With HISS, we obtain for the (100) surface of Ti5PtZn2 (I4/mmm) (5.7 Å film) (remark: doubtful: it includes the strain energy of another functional's geometry) a surface energy of 2.01 J/m².
Calculations on the (010) surface of MgGa (Cmcm) (9.8 Å film) with DFT (r2SCAN) yield a surface energy of 0.79 J/m².
With MACE-MPA-0 (machine-learned potential), we obtain for the (001) surface of CeScSi (I4/mmm) (7.8 Å film) a surface energy of 0.67 J/m².
With DFT (r2SCAN), we obtain for a Mo5W4Ta(101) slab (P4/mmm) (slab thickness = 6.2 Å) a surface energy of 3.78 J/m².
Calculations on a Cu8Si(100) slab (I4/mmm) (slab thickness = 7.5 Å) with hybrid DFT (HSE06) (remark: doubtful: it includes the strain energy of another functional's geometry) yield a surface energy of 1.46 J/m².
Calculations on a NiCoTe4(010) slab (C2/m) (slab thickness = 3.8 Å) with AM05 (remark: doubtful: it includes the strain energy of another functional's geometry) yield a surface energy of 0.61 J/m².
With DFT (r2SCAN), we obtain for a CoIr2Ru3(10-10) slab (P-3m1) (slab thickness = 4.6 Å) a surface energy of 2.90 J/m².
With MEAM (force field), we obtain for a Cu3Pt(100) slab (I4/mmm) (slab thickness = 7.4 Å) a surface energy of 1.67 J/m².
With SCAN+rVV10, we obtain for the (001) surface of Ta6RhPt5 (Immm) (17.8 Å film) (remark: doubtful: it includes the strain energy of another functional's geometry) a surface energy of 3.16 J/m².
Calculations on a BiPtCuS3(001) slab (P212121) (slab thickness = 12.5 Å) with hybrid DFT (HSE06) yield a surface energy of 0.25 J/m².
With DFT (PBEsol), we obtain for the (100) surface of SmOF (Pnma) (6.1 Å film) a surface energy of 0.94 J/m².
With hybrid DFT (HSE06), we obtain for a ZnCd2MgSe4(11-20) slab (P3m1) (slab thickness = 4.2 Å) a surface energy of 0.27 J/m².
With DFT (r2SCAN), we obtain for a BiKSSe(11-20) slab (R3m) (slab thickness = 4.2 Å) a surface energy of 0.24 J/m².
Calculations on an InNi3Mg2(11-20) slab (P63/mmc) (slab thickness = 7.6 Å) with DFT (r2SCAN) yield a surface energy of 1.42 J/m².
With MACE-MPA-0 (machine-learned potential), we obtain for a VCs3O2S2(100) slab (Imm2) (slab thickness = 16.3 Å) (remark: doubtful: the cells may differ in a second way, such as a distortion that only some of them made, so their differences needn't come from the stated change) a surface energy of 0.10 J/m².
Calculations on a Hg2Cd2MgSe5(100) slab (I-4m2) (slab thickness = 6.5 Å) with DFT (PBEsol) yield a surface energy of 0.34 J/m².
Calculations on an In4RuLa(001) slab (Pmma) (slab thickness = 14.8 Å) with PET-OMat-S (machine-learned potential) yield a surface energy of 0.74 J/m².
With HISS, we obtain for a HgTl2SiTe4(001) slab (I-42m) (slab thickness = 7.0 Å) (remark: doubtful: it includes the strain energy of another functional's geometry) a surface energy of 0.65 J/m².
Calculations on a Ti4Zr(101) slab (I4/m) (slab thickness = 10.5 Å) with EAM (force field) yield a surface energy of 1.57 J/m².
Calculations on an AlIn2As2Sb(010) slab (Cm) (slab thickness = 6.5 Å) with DFT (LDA) (remark: doubtful: it includes the strain energy of another functional's geometry) yield a surface energy of 0.68 J/m².
Calculations on a PtLu2(010) slab (Pnma) (slab thickness = 9.2 Å) with HSEsol (remark: doubtful: it includes the strain energy of another functional's geometry) yield a surface energy of 1.26 J/m².
With hybrid DFT (HSE06), we obtain for the (0001) surface of Fr2RbSb (P63/mmc) (6.0 Å film) a surface energy of 0.10 J/m².
With hybrid DFT (HSE06), we obtain for a Ba2As(110) slab (Fm-3m) (slab thickness = 8.2 Å) (remark: doubtful: it includes the strain energy of another functional's geometry) a surface energy of 0.48 J/m².
With hybrid DFT (HSE06), we obtain for a RhWNb6(100) slab (I4/mmm) (slab thickness = 4.6 Å) (remark: doubtful: it includes the strain energy of another functional's geometry) a surface energy of 2.55 J/m².
Calculations on a CrMo4V8(110) slab (C2/m) (slab thickness = 7.6 Å) with hybrid DFT (HSE06) (remark: doubtful: it includes the strain energy of another functional's geometry) yield a surface energy of 3.16 J/m².
Calculations on a GaCr4(101) slab (I4/m) (slab thickness = 7.9 Å) with DFT (r2SCAN) yield a surface energy of 3.01 J/m².
Calculations on the (001) surface of rock-salt GaTe (Fm-3m) (17.4 Å film) with vdW-DF-cx (remark: doubtful: it includes the strain energy of another functional's geometry) yield a surface energy of 0.46 J/m².
Calculations on a Ga4N3As(010) slab (Cm) (slab thickness = 6.7 Å) with DFT (r2SCAN) yield a surface energy of 0.63 J/m².
Calculations on a CsCl-type AlPt(110) slab (slab thickness = 10.8 Å) with PET-OMat-S (machine-learned potential) yield a surface energy of 0.95 J/m².
Calculations on a Zn5La4Ca(110) slab (P4/mmm) (slab thickness = 10.4 Å) with BLYP (remark: doubtful: it includes the strain energy of another functional's geometry) yield a surface energy of 0.68 J/m².
Calculations on an α-Ti(10-11) slab (slab thickness = 11.0 Å) with DFT (r2SCAN) yield a surface energy of 2.13 J/m². In experiments on Ti (P63/mmc), the mean surface energy is 1.7 J/m².
With PET-OMAD-S (machine-learned potential), we obtain for a LuNaSe2(11-20) slab (R-3m) (slab thickness = 10.0 Å) a surface energy of 0.69 J/m².